DFT-HSE06 gives monoclinic Sc2Te3 (scandium sesquitelluride) (space group C2/c, monoclinic) a lattice constant a of 7.240 Å, a lattice constant b of 12.40 Å, a lattice constant c of 7.112 Å, a density of 5.217 g/cm³, a mean distance to the nearest neighbour of 2.891 Å and a β of the conventional cell of 109.5 °. Measurements on Sc2Te3 (hexagonal) find a density of 5.29 g/cm³ (298 K). DFT-HSE06 gives an iron substitutional on calcium (site 1 of 2) in monoclinic Ca3V2O8 (tricalcium divanadate) (space group C2/m, monoclinic) (1 out of 12) a lattice constant a of 10.07 Å, a lattice constant b of 5.518 Å, a lattice constant c of 6.610 Å and a change in volume per atom of -0.459 %. DFT-PBEsol gives a tantalum substitutional on titanium (15-fold site) in hexagonal Ti5Sn3 intermetallic (space group P6_3/mcm, hexagonal) (1 out of 20) a lattice constant a of 7.978 Å, a lattice constant c of 5.364 Å, a mean distance from the doped site to its 15 nearest neighbours of 3.171 Å and a change in volume per atom of -0.166 %. DFT-HSE06 gives orthorhombic InGa2N3 (indium gallium nitride) (space group Pmn2_1, orthorhombic) a lattice constant a of 3.284 Å, a lattice constant b of 9.976 Å, a lattice constant c of 4.629 Å, a density of 6.488 g/cm³, a mean distance to the nearest neighbour of 1.974 Å and a mean distance from Ga to its 4 nearest neighbours of 1.968 Å. DFT-HSE06 predicts that a selenium substitutional on sulfur (2-fold site) in monoclinic NaH2S2O4 (space group C2, monoclinic) (1 out of 8) has a lattice constant a of 15.34 Å, a lattice constant b of 6.427 Å, a lattice constant c of 5.395 Å, a mean distance from the doped site to its 2 nearest neighbours of 2.211 Å and a change in volume per atom of 1.040 %. DFT-r2SCAN predicts that a silicon substitutional on antimony (next to 2 Sb and 4 Sn) in orthorhombic SnSb3 (tin antimonide) (space group Pmm2, orthorhombic) (1 out of 24) (remark: doubtful: the cells may differ in a second way, such as a distortion that only some of them made, so their differences needn't come from the stated change) has a lattice constant a of 4.295 Å, a lattice constant b of 6.039 Å, a lattice constant c of 4.625 Å, a mean distance from the doped site to its 6 nearest neighbours of 2.939 Å and a change in volume per atom of 1.378 %. DFT-r2SCAN predicts that trigonal In2Al2P3As (space group P3m1, trigonal) has a lattice constant a of 4.048 Å and a lattice constant c of 13.34 Å. DFT-HSE06 gives Cs3Ag3P2 (space group R-3m) a lattice constant a of 6.462 Å, a lattice constant c of 21.59 Å, a density of 5.004 g/cm³, a mean distance to the nearest neighbour of 2.933 Å and a mean distance from P to its 3 nearest neighbours of 2.450 Å. DFT-r2SCAN predicts that a niobium substitutional on molybdenum (site 1 of 2) in α-nickel(II) molybdate (space group C2/m, monoclinic) (1 out of 4) has a lattice constant a of 9.471 Å, a lattice constant b of 8.765 Å, a lattice constant c of 7.655 Å, a mean distance from the doped site to its 4 nearest neighbours of 1.898 Å and a change in volume per atom of -0.361 %. DFT-r2SCAN gives La2AuGe (space group P4/mmm) a lattice constant a of 3.765 Å, a lattice constant c of 7.533 Å, a density of 8.512 g/cm³, a mean distance to the nearest neighbour of 3.246 Å and a shortest distance between two atoms of 3.230 Å. DFT-r2SCAN predicts that Sc4PtCu2Al (space group R-3m) has a lattice constant a of 4.640 Å and a lattice constant c of 22.93 Å. DFT-r2SCAN gives tetragonal Ge (germanium) (space group P4_32_12, tetragonal) a lattice constant a of 5.946 Å, a lattice constant c of 7.096 Å, a density of 5.768 g/cm³, a mean distance to the nearest neighbour of 2.484 Å and a mean distance from Ge to its 4 nearest neighbours of 2.494 Å. Experiment gives Ge (P43212) a = 5.93, c = 6.98 Å (st12) and a density of 5880 kg/m³ (γ, tP12, metastable, decompressed from high pressure). DFT-PBEsol gives orthorhombic SrSnS2 (strontium tin sulfide) (space group Pmc2_1, orthorhombic) a lattice constant a of 4.137 Å, a lattice constant b of 4.191 Å and a lattice constant c of 11.82 Å. DFT-r2SCAN gives Sc4BiTe3 (space group Cmmm) a lattice constant a of 8.372 Å, a lattice constant b of 11.84 Å, a lattice constant c of 4.181 Å, a density of 6.184 g/cm³, a mean distance to the nearest neighbour of 2.957 Å and a mean distance from Sc to its 6 nearest neighbours of 2.959 Å. DFT-r2SCAN gives Pt substituting for Ti in alpha-Ti (space group P63/mmc) (1 in 36) a lattice constant a of 2.923 Å, a lattice constant c of 4.644 Å, a mean distance from the doped site to its 12 nearest neighbours of 2.879 Å and a change in volume per atom of -0.757 %. DFT-r2SCAN predicts that Pb substituting for In in Sc2InSe (space group P63/mmc) (1 in 8) has a lattice constant a of 3.697 Å, a lattice constant c of 15.24 Å, a mean distance from the doped site to its 6 nearest neighbours of 3.067 Å and a change in volume per atom of 0.144 %. DFT-r2SCAN gives tetragonal Cs2TeO4 (caesium tellurate) (space group I4/mmm, tetragonal) a lattice constant a of 4.052 Å, a lattice constant c of 15.55 Å, a density of 5.947 g/cm³, a mean distance to the nearest neighbour of 2.209 Å and a mean distance from Te to its 6 nearest neighbours of 1.967 Å. DFT-PBEsol predicts that Hf6Fe5Co (space group Immm) has a lattice constant a of 4.393 Å, a lattice constant b of 6.187 Å, a lattice constant c of 13.17 Å, a density of 13.07 g/cm³, a mean distance to the nearest neighbour of 2.678 Å and a shortest distance between two atoms of 2.675 Å. DFT-HSE06 gives a germanium substitutional on tin in rhombohedral ZnAl2SnO6 (zinc aluminum tin oxide) (space group R3, rhombohedral) (1 out of 4) a lattice constant a of 4.983 Å, a lattice constant c of 13.35 Å, a mean distance from the doped site to its 6 nearest neighbours of 1.920 Å and a change in volume per atom of -1.508 %. DFT-r2SCAN gives monoclinic InAl7P3As5 (space group Cm, monoclinic) a lattice constant a of 17.44 Å, a lattice constant b of 3.998 Å and a lattice constant c of 13.26 Å. DFT-r2SCAN gives rhombohedral AgInSe2 (silver indium diselenide) (space group R-3m, rhombohedral) a lattice constant a of 3.965 Å and a lattice constant c of 19.88 Å. Measurements on it find a = 3.947, c = 19.884 Å (α-NaFeO2 type, 300 K, high-pressure phase, metastable at 1 bar). DFT-r2SCAN predicts that Cd substituting for Zn in Cu2ZnGeTe4 (space group I-4) (1 in 4) has a lattice constant a of 6.054 Å, a lattice constant c of 12.04 Å, a mean distance from the doped site to its 4 nearest neighbours of 2.787 Å and a change in volume per atom of 1.462 %. DFT-r2SCAN gives FeAl2 (space group Fd-3m) a lattice constant a of 10.83 Å. DFT-r2SCAN predicts that AlB2-type scandium diboride has a lattice constant a of 3.143 Å and a lattice constant c of 3.526 Å. When it is measured, a = 3.146, c = 3.517 Å (AlB2 type). DFT-r2SCAN predicts that a silicon substitutional on titanium in δ′-dititanium nitride (1 out of 20) has a lattice constant a of 4.116 Å, a lattice constant c of 8.765 Å, a mean distance from the doped site to its 3 nearest neighbours of 1.951 Å and a change in volume per atom of -1.582 %. DFT-r2SCAN predicts that a selenium substitutional on antimony (site 3 of 4) in orthorhombic Ga8As3Sb5 (space group Amm2, orthorhombic) (1 out of 10) has a lattice constant a of 4.218 Å, a lattice constant b of 8.472 Å, a lattice constant c of 23.68 Å, a mean distance from the doped site to its 4 nearest neighbours of 2.610 Å and a change in volume per atom of -0.060 %. DFT-r2SCAN gives tetragonal SrPd2SnAs (strontium palladium tin arsenide) (space group P4/nmm, tetragonal) a lattice constant a of 4.697 Å and a lattice constant c of 9.935 Å. DFT-HSE06 predicts that hexagonal Zn3SeTe2 (space group P6_3mc, hexagonal) has a lattice constant a of 4.236 Å, a lattice constant c of 20.86 Å, a density of 5.434 g/cm³, a mean distance to the nearest neighbour of 2.562 Å and a shortest distance between two atoms of 2.473 Å. DFT-r2SCAN predicts that a selenium substitutional on carbon in Ti2GaC MAX phase (1 out of 8) has a lattice constant a of 3.124 Å, a lattice constant c of 13.35 Å, a mean distance from the doped site to its 6 nearest neighbours of 2.341 Å and a change in volume per atom of 3.590 %. DFT-r2SCAN predicts that an indium substitutional on magnesium in rhombohedral MgSc4Ag2Zn intermetallic (space group R-3m, rhombohedral) (1 out of 4) has a lattice constant a of 4.863 Å, a lattice constant c of 23.80 Å, a mean distance from the doped site to its 14 nearest neighbours of 3.199 Å and a change in volume per atom of 0.008 %. DFT-r2SCAN predicts that tetragonal FrRb2TaTe4 (francium rubidium tantalum telluride) (space group I-42m, tetragonal) has a lattice constant a of 8.876 Å and a lattice constant c of 9.419 Å. DFT-r2SCAN gives hexagonal Nb2Mn3Ge (niobium manganese germanide) (space group P6_3/mmc, hexagonal) a lattice constant a of 4.918 Å, a lattice constant c of 8.018 Å, a density of 8.371 g/cm³, a mean distance to the nearest neighbour of 2.563 Å and a mean distance from Ge to its 6 nearest neighbours of 2.480 Å.